DFT results

With HSE06, we obtain for interstitial H in zinc-blende SiGe (F-43m) (an ordered alloy, charge 0, spin 1/2, about C3v symmetry, nucleus: Ge with 4 Si at 2.41 to 2.75 Å, with the most spin) (remark: this charge is never the stable one; probably depends on the cell's size; sensitive to the k-mesh) an integrated spin magnetization in the atom's Voronoi volume of 0.214 electrons, a site-projected net spin of s character (PAW sphere) of 0.021 electrons and a l = 1 component of the spin population in the atom's PAW sphere of 0.112 electrons.